When C substituting for O in monoclinic HfO₂ (P2₁/c) (O site in a shell of 3 Hf, mean radius 2.08 Å, charge states +5 and +4 with net moments of 1 μB and 0 μB respectively) is calculated with HSE06 (remark: it has rearranged away from the named sites; one charge is never the lowest (negative U); from an extrapolated curve; such values missed their lab check), the relaxation energy (charge +5, from the geometry of charge +4) is 2.51 eV.